First-principles data

Formula & System & Functional & Remark & Result \\
\hline
CH3CHCHCH2 adsorbed on Rh(100) & - & rev-vdW-DF2 & - & total net Bader charge summed over the adsorbate atoms -0.07 e; work-function difference between the surface with and without the adsorbate, one adsorbate per 1.16 nm² -0.66 eV; largest harmonic frequency of the adsorbed species 3042 cm-1 \\
Ni(dmap)2 adsorbed on Ni/Si-terminated NiSi(111) precovered with 10.4 O per nm² & 1.54 nm² cell, dmap: 1-dimethylamino-2-propoxide & rev-vdW-DF2 & the surface itself rearranges; the layer rearranges into a lower form than its reference; an adsorbed state may be short-lived; the layer has a lower arrangement that the search missed; may include a further rebuilding of the surface & total net Bader charge summed over the adsorbate atoms -0.64 e; ΔΦ_ads -2.03 eV; largest harmonic frequency of the adsorbed species 3098 cm-1 \\
Hf(NEtMe)4 adsorbed on chlorinated monoclinic HfO2(-111), with 2.3 terminal Cl and 6.9 bridging Cl per nm² & adsorbed as the whole molecule, 0.76 per square nanometre & r²SCAN+rVV10 & - & q_ads (Bader, net) 0.04 e; adsorption-induced vacuum level shift -0.17 eV \\
adsorption of CH₄ on fluorinated wurtzite ZnO(0001) carrying 5.6 bridging F per square nanometre & adsorbed as the whole molecule, 0.92 per square nanometre & r²SCAN+rVV10 & the slab has an unscreened polarization field & q_ads (Bader, net) 0.02 e; adsorption-induced vacuum level shift -0.21 eV \\
RuO(EtCp) adsorbed on Ru(10-15) precovered with 11.8 O per nm² & 1.35 nm² of surface per periodic cell & rev-vdW-DF2 & the layer rearranges into a higher form than its reference, and a lower one may exist; the search may have missed a lower arrangement of the layer & total net Bader charge summed over the adsorbate atoms 0.24 e; ΔΦ_ads -1.30 eV; largest harmonic frequency of the adsorbed species 3166 cm-1 \\
Al(CH2CHCH2)(CH3) adsorbed on Al-terminated NiAl(100) & - & rev-vdW-DF2 & some starts fell apart, so it may be short-lived & total net Bader charge summed over the adsorbate atoms -1.11 e; work-function difference between the surface with and without the adsorbate, one adsorbate per 1.0 nm² 0.23 eV; largest harmonic frequency of the adsorbed species 3004 cm-1 \\
HfCp(NMe2)3 adsorbed on GaN(0001), with OH on three in four of the top Ga atoms and H2O on the rest & adsorbed as the whole molecule, 0.95 per square nanometre & r²SCAN+rVV10 & the slab has an unscreened polarization field; the surface is metastable, as it has a lower form & q_ads (Bader, net) 0.04 e; adsorption-induced vacuum level shift -0.23 eV \\
α-cristobalite SiO₂(101) with 4.9 Si-CH₃ per nm² and adsorbed WCl₅ & adsorbed as the whole molecule, 0.61 per square nanometre & r²SCAN+rVV10 & at best metastable, as a reacted form is lower in r2SCAN+rVV10 & q_ads (Bader, net) -0.01 e; adsorption-induced vacuum level shift 0.23 eV; magnitude of the net Hirshfeld spin moment on the adsorbate 1.00 μ_B \\